Calculated properties

1. pristine (10-10)-oriented slab of wurtzite-phase ZnO, O atom (bonded to H and C, and to Zn of the surface; donating an H bond to O) of intact adsorbed EtOH, adsorbate coverage of 0.75 per nm²: PBEsol ΔSCF on r²SCAN+rVV10 geometries (remark: not checked against measurements) core-level O 1s binding-energy shift (relative to O bonded to H and C in gaseous EtOH) -0.89 eV
2. monoclinic HfO2 [P21/c], Nb_Hf–N_i complex, charge 0, on the O site with 3 Hf at 2.04 to 2.14 Å, atom: O with 1 N at 1.47 Å, 1 Nb at 2.01 Å and 2 Hf at 2.18 to 2.68 Å, part of the defect: r²SCAN ΔSCF (remark: such values missed their lab check) core-level O 1s binding-energy shift (relative to the mean over O's sites in the perfect crystal) 1.45 eV, initial-state part of the O 1s shift (relative to the mean over O's sites in the perfect crystal) 1.66 eV, final-state (screening) part of the O 1s shift (relative to the mean over O's sites in the perfect crystal) -0.21 eV
3. amorphous In-Zn oxide (In:Zn = 5:1), O atom (neighbours Zn at 2.11 Å (which has 5 O), Zn at 2.16 Å (4 O), In at 2.17 Å (5 O), In at 2.18 Å (3 O); 2.62 Å from the defect) at an O vacancy (charge 0; the missing O was bonded to 2 In and 1 Zn; nearest metals In at 1.2 Å, In at 2.1 Å, Zn at 2.2 Å, Zn at 3.1 Å and In at 3.4 Å): LAK ΔSCF on r²SCAN geometries (remark: not checked against measurements; a learned potential made the glass) core-level O 1s binding-energy shift (relative to its element's mean in the defect-free film) -0.28 eV
4. amorphous ZrO2 on amorphous SiO2, O atom (bonded to 3 Zr at 1.96 to 2.18 Å; 3.3 Å from the defect's centre; 1.6 Å into the amorphous ZrO2 from the interface) at an O vacancy (charge +2; 2.8 Å into the amorphous ZrO2 from the interface) in a stack: r²SCAN ΔSCF on HSE06 geometries (remark: atoms' shifts narrowly missed their lab check; one small model of the interface; includes a wider rearrangement of the stack; atoms move off their sites) core-level O 1s binding-energy shift (relative to the same atom without the defect) 0.96 eV
5. HfO2 on (001) silicon, O atom (bonded to 2 Hf at 1.85 to 2.07 Å with an angle of 126°; 4.2 Å from the defect's centre; 2.5 Å into the amorphous HfO2 from the interface) at an O vacancy (charge +2; 3.2 Å into the amorphous HfO2 from the interface) in a stack: HSE06 ΔSCF (remark: atoms' shifts narrowly missed their lab check; one small model of the interface; not converged with the cell's size) core-level O 1s binding-energy shift (relative to the mean line inside the amorphous HfO2 without the defect) 0.71 eV
6. clean (111) surface of platinum, O atom (bonded to 3 Pt of the surface) of the adsorbed product of the step OMe* → O* + CH3* (earlier: OMe is adsorbed alone), adsorbate coverage of 0.94 per nm²: RPBE ΔSCF on r²SCAN+rVV10 geometries (remark: not checked against measurements; the program warned about the relaxation's electronic state; the product may have lower forms) core-level O 1s binding-energy shift (relative to O bonded to H and C in gaseous MeOH, after adding the adsorbate-free surface's work function) -3.55 eV
7. SiO2 on (001) silicon, O atom (bonded to 2 Si at 1.62 to 1.64 Å with an angle of 167°; 3.8 Å from the defect's centre; 1.1 Å into the amorphous SiO2 from the interface) at a Si dangling bond (backed by three Si, a model of the Pb1 centre) with added Br (charge 0; at the interface) in a stack: HSE06 ΔSCF (remark: atoms' shifts narrowly missed their lab check; one small model of the interface) core-level O 1s binding-energy shift (relative to the mean line inside the amorphous SiO2 without the defect) -0.69 eV
8. amorphous In-Ga-Zn oxide (In:Ga:Zn = 2:1:3), O atom (neighbours In at 2.14 Å (which has 5 O), In at 2.24 Å (6 O), In at 2.26 Å (5 O), In at 2.30 Å (6 O)), defect-free, quenched sample 4: r²SCAN ΔSCF (remark: not checked against measurements; a learned potential made the glass) core-level O 1s binding-energy shift (relative to its element's mean in the defect-free film) -0.08 eV
9. monoclinic HfO2(001) on amorphous SiO2, O atom (bonded to 3 Hf at 2.02 to 2.09 Å; 2.5 Å from the defect's centre; 3.3 Å into the monoclinic HfO2 from the interface) at an O vacancy (charge -1; spin moment 1 μB; 2.5 Å into the monoclinic HfO2 from the interface) in a stack: HSE06 ΔSCF (remark: atoms' shifts narrowly missed their lab check; one small model of the interface; the mean of any spin-split line) core-level O 1s binding-energy shift (relative to the mean line inside the monoclinic HfO2 without the defect) -0.61 eV
10. amorphous Al2O3/amorphous InGa3Zn2O8 heterostructure, O atom (bonded to 1 Al at 1.77 Å, 1 Zn at 1.94 Å and 1 In at 2.14 Å; 2.5 Å from the defect's centre; 1.8 Å into the amorphous InGa3Zn2O8 from the interface) at N on O's site with added H (charge 0; 1.0 Å into the amorphous InGa3Zn2O8 from the interface) in a stack: r²SCAN ΔSCF on HSE06 geometries (remark: atoms' shifts narrowly missed their lab check; one small model of the interface) core-level O 1s binding-energy shift (relative to the mean line inside the amorphous InGa3Zn2O8 without the defect) -0.63 eV
11. SiO2 on (1-100) 4H-SiC, O atom (bonded to 1 C at 1.18 Å; bonded to the added C; 2.0 Å into the amorphous SiO2 from the interface) at interstitial C (charge -1; spin moment 1 μB; 1.1 Å into the amorphous SiO2 from the interface) in a stack: HSE06 ΔSCF (remark: atoms' shifts narrowly missed their lab check; one small model of the interface; the mean of any spin-split line; includes a wider rearrangement of the stack; atoms move off their sites) core-level O 1s binding-energy shift (relative to the mean line inside the amorphous SiO2 without the defect) -0.59 eV
12. amorphous HfO2 on amorphous InGa3Zn2O8, O atom (bonded to 1 H at 0.96 Å, 1 Ga at 1.86 Å and 1 Zn at 2.02 Å; bonded to the added H; 0.4 Å into the amorphous InGa3Zn2O8 from the interface) at Si on Ga's site with added H (charge +2; 1.8 Å into the amorphous InGa3Zn2O8 from the interface) in a stack: PBEsol ΔSCF on HSE06 geometries (remark: atoms' shifts narrowly missed their lab check; one small model of the interface; includes a wider rearrangement of the stack) core-level O 1s binding-energy shift (relative to the mean line inside the amorphous InGa3Zn2O8 without the defect) 1.67 eV, initial-state part of the O 1s shift (relative to the mean line inside the amorphous InGa3Zn2O8 without the defect) 0.90 eV, final-state (screening) part of the O 1s shift (relative to the mean line inside the amorphous InGa3Zn2O8 without the defect) 0.77 eV
13. a-SiO2/a-InGaZnO4 stack (model 2), O atom (bonded to 1 H at 0.97 Å, 1 Zn at 1.94 Å and 1 In at 2.15 Å; bonded to the added H; 1.8 Å into the amorphous InGaZnO4 from the interface) at Cu on Ga's site with added H (charge -1; 3.7 Å into the amorphous InGaZnO4 from the interface) in a stack: HSE06 ΔSCF (remark: atoms' shifts narrowly missed their lab check; one small model of the interface; includes a wider rearrangement of the stack; a lower structure may be missing) core-level O 1s binding-energy shift (relative to the mean line inside the amorphous InGaZnO4 without the defect) 1.45 eV
14. Ga-Zn-O in the amorphous phase (Ga:Zn at. ratio 5:1), O atom (neighbours Ga at 1.86 Å (which has 4 O), Ga at 1.90 Å (5 O), Ga at 2.13 Å (5 O), Zn at 2.15 Å (3 O); 3.45 Å from the defect) at an O vacancy (charge 0; the missing O was bonded to 2 Ga and 1 Zn; nearest metals Zn at 1.6 Å, Ga at 1.7 Å, Ga at 1.7 Å, Ga at 3.2 Å and Ga at 3.7 Å): LAK ΔSCF on r²SCAN geometries (remark: not checked against measurements; a learned potential made the glass) core-level O 1s binding-energy shift (relative to its element's mean in the defect-free film) -0.29 eV
15. clean (110) surface of tantalum, O atom (bonded to C, and to 3 Ta of the surface) of intact adsorbed acetic acid, adsorbate coverage of 0.81 per nm²: PBEsol ΔSCF on r²SCAN+rVV10 geometries (remark: not checked against measurements; at best metastable, as a reacted form is lower) core-level O 1s binding-energy shift (relative to O bonded to C in gaseous AcOH, after adding the adsorbate-free surface's work function) -1.04 eV
16. am-SiO2 with a surface OH concentration of 4.1 per nm², O atom (in C4H10AlO; bonded to C and Al; accepting 2 H bonds from O) of the adsorbed product of the step O-H* + AlMe2(OiPr) → O-AlMe(OiPr)* + CH4, adsorbate coverage of 0.69 per nm²: HSE06 ΔSCF on r²SCAN+rVV10 geometries (remark: not checked against measurements; one small patch, and a learned potential made the glass; the surface is metastable, as it has a lower form; the product may have lower forms) core-level O 1s binding-energy shift (relative to O bonded to C and Al in gaseous AlMe2(OiPr)) 0.29 eV
17. amorphous In-Ga-Zn oxide (In:Ga:Zn = 2:1:2), O atom (neighbours Ga at 1.89 Å (which has 4 O), In at 2.09 Å (6 O), In at 2.25 Å (6 O); 2.84 Å from the defect) at an O vacancy holding one H (charge -1; as H on metal; the missing O was bonded to 3 In and 1 Zn; nearest metals In at 1.8 Å, In at 2.2 Å, Zn at 2.2 Å, In at 2.3 Å and Zn at 3.7 Å): LAK ΔSCF on r²SCAN geometries (remark: not checked against measurements; a learned potential made the glass; it may ionize in a larger cell; metals trap two of the electrons, and in HSE06 such forms are almost never as stable as charge +1; without the cell's charged background, about 0.2 eV higher per unit of positive charge) core-level O 1s binding-energy shift (relative to its element's mean in the defect-free film) -0.46 eV
18. orthorhombic Hf0.5Zr0.5O2(100)/amorphous SiO2 stack, O atom (bonded to 2 Hf at 2.05 to 2.59 Å and 2 Zr at 2.08 to 2.12 Å; 2.8 Å from the defect's centre; 2.9 Å into the orthorhombic Hf0.5Zr0.5O2 from the interface) at an O vacancy (charge 0; 4.5 Å into the orthorhombic Hf0.5Zr0.5O2 from the interface) in a stack: PBEsol ΔSCF on HSE06 geometries (remark: atoms' shifts narrowly missed their lab check; one small model of the interface; the alloy is an ordered stand-in) core-level O 1s binding-energy shift (relative to the same atom without the defect) 0.01 eV, initial-state part of the O 1s shift (relative to the same atom without the defect) 0.07 eV, final-state (screening) part of the O 1s shift (relative to the same atom without the defect) -0.06 eV
19. amorphous HfO2 between W(110) electrodes with 6.2 more O per nm², O atom (bonded to 4 Hf at 2.08 to 2.50 Å; 2.6 Å from the defect's centre; 3.7 Å into the amorphous HfO2 from the electrode's outer plane) at interstitial O (1.4 Å outside the electrode's outer plane) in a stack: r²SCAN ΔSCF (remark: atoms' shifts narrowly missed their lab check; one small model of the interface; the stack has a lower, rebuilt form; the shift's zero is unsure by a few tenths of an eV) core-level O 1s binding-energy shift (relative to the mean line 3 to 5.5 Å from the metal in the amorphous HfO2 without the defect) 0.24 eV
20. a-InGaZnO (In:Ga:Zn = 1:3:6), O atom (neighbours Zn at 1.92 Å (which has 4 O), Zn at 1.92 Å (4 O), Zn at 1.96 Å (4 O), In at 2.15 Å (6 O); 2.64 Å from the defect) at an O vacancy (charge +2; the missing O was bonded to 1 Ga and 2 Zn; nearest metals Zn at 2.3 Å, Zn at 2.4 Å, Ga at 2.5 Å, Zn at 2.9 Å and Ga at 3.0 Å): HSE06 ΔSCF on r²SCAN geometries (remark: not checked against measurements; a learned potential made the glass; without the cell's charged background, about 0.2 eV higher per unit of positive charge) core-level O 1s binding-energy shift (relative to its element's mean in the defect-free film) 0.17 eV
21. Ga2O3 in the amorphous state, O atom (of a hydroxyl; neighbours Ga at 1.88 Å (which has 4 O), Ga at 1.96 Å (5 O); H at 0.982 Å; 0.98 Å from the defect) at interstitial H (charge +1; as a hydroxyl; nearest metals Ga at 2.5 Å, Ga at 2.5 Å, Ga at 2.7 Å, Ga at 2.9 Å and Ga at 3.1 Å): r²SCAN ΔSCF (remark: a learned potential made the glass; without the cell's charged background, about 0.2 eV higher per unit of positive charge) core-level O 1s binding-energy shift (relative to its element's mean in the defect-free film) 1.58 eV
22. Ga-Zn-O in the amorphous phase (Ga:Zn at. ratio 2:1), O atom (neighbours Ga at 1.88 Å (which has 4 O), Ga at 1.88 Å (4 O), Ga at 2.03 Å (5 O); 3.34 Å from the defect) at an O vacancy (charge 0; the missing O was bonded to 2 Ga and 2 Zn; nearest metals Zn at 2.1 Å, Ga at 2.2 Å, Ga at 2.2 Å, Zn at 2.3 Å and Ga at 3.5 Å): LAK ΔSCF on r²SCAN geometries (remark: not checked against measurements; a learned potential made the glass) core-level O 1s binding-energy shift (relative to its element's mean in the defect-free film) 0.05 eV
23. GeO2 on Ge(001), O atom (bonded to 2 Ge at 1.72 to 1.79 Å with an angle of 136°; 4.2 Å from the defect's centre; 1.5 Å into the amorphous GeO2 from the interface) at interstitial H (charge -1; 3.9 Å into the amorphous GeO2 from the interface) in a stack: HSE06 ΔSCF (remark: atoms' shifts narrowly missed their lab check; one small model of the interface; a bond of the stack has broken) core-level O 1s binding-energy shift (relative to the mean line inside the amorphous GeO2 without the defect) -1.09 eV
24. monoclinic ZrO2, Hf_Zr–V_O complex, charge +2, on the O site with 3 Zr at 2.05 to 2.16 Å, atom: O with 3 Zr at 2.10 to 2.42 Å and 1 Hf at 2.13 Å, 2.1 Å from the defect: HSE06 ΔSCF on r²SCAN geometries (remark: such values missed their lab check) core-level O 1s binding-energy shift (relative to the same site in the perfect crystal) 0.83 eV, core-level O 1s binding-energy shift (relative to the mean over O's sites in the perfect crystal) 1.08 eV
25. a-HfO2 on monolayer MoS2, O atom (bonded to 3 Hf at 2.07 to 2.24 Å; 0.0 Å from the defect's centre; 1.5 Å into the amorphous HfO2 from the interface) at an O dangling bond (backed by three Hf) (charge -1; 1.5 Å into the amorphous HfO2 from the interface) in a stack: PBEsol ΔSCF on HSE06+D3(BJ) geometries (remark: atoms' shifts narrowly missed their lab check; one small model of the interface) core-level O 1s binding-energy shift (relative to the same atom without the defect) -2.23 eV, initial-state part of the O 1s shift (relative to the same atom without the defect) -1.48 eV, final-state (screening) part of the O 1s shift (relative to the same atom without the defect) -0.75 eV
26. Ru(0001) with one hcp-bound O atom per four top-layer Ru atoms (2×2 periodicity), O atom (in a molecule with no bond to the surface; bonded to C and Si) of intact adsorbed SiMe3(OMe), adsorbate coverage of 0.99 per nm²: r²SCAN ΔSCF on r²SCAN+rVV10 geometries (remark: not checked against measurements) core-level O 1s binding-energy shift (relative to O bonded to C and Si in gaseous SiMe3(OMe), after adding the adsorbate-free surface's work function) -0.41 eV, initial-state part of the O 1s shift (relative to O bonded to C and Si in gaseous SiMe3(OMe), after adding the adsorbate-free surface's work function) 1.88 eV, final-state (screening) part of the O 1s shift (relative to O bonded to C and Si in gaseous SiMe3(OMe), after adding the adsorbate-free surface's work function) -2.29 eV
27. amorphous In-Ga oxide (In:Ga = 1:2), O atom (neighbours Ga at 1.88 Å (which has 4 O), Ga at 1.96 Å (6 O), Ga at 2.12 Å (4 O), In at 2.24 Å (6 O); 2.52 Å from the defect) at an O vacancy holding two H (charge 0; as two H on metals; the missing O was bonded to 3 Ga; nearest metals Ga at 1.9 Å, Ga at 2.3 Å, Ga at 2.4 Å, Ga at 2.9 Å and Ga at 3.0 Å): r²SCAN ΔSCF (remark: not checked against measurements; a learned potential made the glass) core-level O 1s binding-energy shift (relative to its element's mean in the defect-free film) -0.08 eV
28. amorphous HfO2/amorphous In3GaZn2O8 heterostructure, O atom (bonded to 4 Hf at 2.09 to 2.51 Å; 1.9 Å into the amorphous HfO2 from the interface) in a stack: PBEsol ΔSCF on HSE06 geometries (remark: atoms' shifts narrowly missed their lab check; one small model of the interface) core-level O 1s binding-energy shift (relative to the mean line inside the amorphous HfO2) 0.11 eV, initial-state part of the O 1s shift (relative to the mean line inside the amorphous HfO2) 0.17 eV, final-state (screening) part of the O 1s shift (relative to the mean line inside the amorphous HfO2) -0.06 eV
29. Al2O3 on (0001) 4H-SiC, O atom (bonded to 3 Al at 1.80 to 1.95 Å; 4.8 Å from the defect's centre; 4.0 Å into the amorphous Al2O3 from the interface at the C face (000-1) of 4H-SiC) at an O vacancy (charge -1; spin moment 1 μB; 1.8 Å into the amorphous Al2O3 from the interface at the C face (000-1) of 4H-SiC) in a stack: PBEsol ΔSCF on HSE06 geometries (remark: atoms' shifts narrowly missed their lab check; one small model of the interface; the mean of any spin-split line) core-level O 1s binding-energy shift (relative to the mean line inside the amorphous Al2O3 without the defect) -0.27 eV
30. a-InGaZnO (In:Ga:Zn = 1:3:2), O atom (of a hydroxyl; neighbours Ga at 2.02 Å (which has 3 O), Zn at 2.03 Å (5 O), Ga at 2.12 Å (5 O); H at 0.997 Å; 1.0 Å from the defect) at interstitial H (charge -1; as a hydroxyl; nearest metals Ga at 2.5 Å, Zn at 2.5 Å, Zn at 2.6 Å, Ga at 2.7 Å and In at 2.9 Å): r²SCAN ΔSCF (remark: a learned potential made the glass; metals trap two of the electrons, and in HSE06 such forms are almost never as stable as charge +1; includes a lasting rearrangement of the glass; without the cell's charged background, about 0.2 eV higher per unit of positive charge) core-level O 1s binding-energy shift (relative to its element's mean in the defect-free film) 0.38 eV
31. In-Ga-O in the amorphous phase (In:Ga at. ratio 3:1), random atom, defect-free: r²SCAN ΔSCF (remark: not checked against measurements; a learned potential made the glass) core-level O 1s binding-energy shift (relative to its element's mean in the defect-free film, mean over 64 sites) 0.11 eV, core-level O 1s binding-energy shift (relative to its element's mean in the defect-free film, lowest of 64 sites) -0.73 eV, core-level O 1s binding-energy shift (relative to its element's mean in the defect-free film, highest of 64 sites) 1.00 eV, scatter (1σ) of the core-level O 1s binding-energy shift (over 64 sites) 0.37 eV, core-level O 1s binding-energy shift (relative to its element's mean in the defect-free film, mean over the 12 sites where it's bonded to 2 In and 1 Ga) 0.16 eV, core-level O 1s binding-energy shift (relative to its element's mean in the defect-free film, mean over the 6 sites where it's bonded to 2 In and 2 Ga) 0.33 eV
32. hafnium zirconium oxide (HfZrO4) [Pc], Al_Zr–La_Hf complex, polar orthorhombic phase, Hf and Zr in alternate (001) planes, charge -2, atom: O with 1 Al at 1.81 Å, 1 Zr at 2.06 Å and 1 La at 2.41 Å, 1.8 Å from the defect: HSE06 ΔSCF on r²SCAN geometries (remark: such values missed their lab check) core-level O 1s binding-energy shift (relative to the same site in the perfect crystal) -0.70 eV, core-level O 1s binding-energy shift (relative to the mean over O's sites in the perfect crystal) -0.94 eV